At the PBE level, a sheet of WSSe (+0.5% biaxial strain in its plane) shows an energy relative to the unstrained cell of 0.664 meV/atom and a mean in-plane stress, positive in tension of 0.770 N/m.